{"compound": "V8SeS3", "space_group": "I4mm", "method": "vdW-DF3-opt1", "density of states within about 0.4 eV of the Fermi energy [states/eV per atom]": 0.758, "excess enthalpy over a mechanical mixture of P4/nmm V2S and P4/nmm V2Se [meV per atom]": 0.911}
{"compound": "Co7Al2", "space_group": "P-3m1", "method": "PET-OMat-S (machine-learned potential)", "lowest optical-branch frequency at the BZ center (negative for an imaginary mode) [cm^-1]": 117.4}